We ran r2SCAN on HSE06 geometries on the O-Ti pair (O_i–Ti_Hf) in orthorhombic HfO2 (hafnia) [Pca21] (charge -1, spin 1/2, about C1 symmetry, nucleus: Hf with 7 O at 2.06 to 2.23 Å, 2.06 Å from the atom with the most spin) (remark: this charge is never the stable one; the electron may be partly the host's own) and found that its spin-up minus spin-down electron count in the atom's Voronoi cell is -0.009 electrons.
When the Mn-Ga pair (Mn_i–Ga_Si) in Si (silicon) (charge 0, spin 2, about Cs symmetry, nucleus: Si with 3 Si at 2.34 to 2.39 Å, 1 Ga at 2.45 Å and 1 Mn at 2.77 Å, 2.77 Å from the atom with the most spin) is calculated with r2SCAN on HSE06 geometries, the spin-up minus spin-down electron count in the atom's Voronoi cell is 0.021 electrons.
We ran DD-PBE0 on HSE06 geometries on the Ti-Mg pair (Ti_Si–Mg_Si) in 4H-silicon carbide (4H polytype, charge 0, spin 1, on the quasi-cubic site of Si and the quasi-cubic site of Si, about C1 symmetry, nucleus: Ti with 4 C at 1.91 to 2.03 Å, part of the defect, 4.98 Å from the atom with the most spin) (remark: the ground state is unsure) and found that its spin-up minus spin-down electron count in the atom's Voronoi cell is 0.036 electrons.